Computed values

At the ωB97M-V//r2SCAN+rVV10 level, SiH(NMe2)3 adsorbed on dried amorphous SiO2, with strained, exposed Si and 1.4 free OH per nm² (0.69 intact molecules per nm²) (remark: the same calculation in r2SCAN+rVV10 missed its lab check; one small patch, and a learned potential made the glass; the surface is metastable, as it has a lower form; at best metastable, as a reacted form is lower in r2SCAN+rVV10) shows an E_ad (negative values indicate attraction to the surface) of -1.84 eV.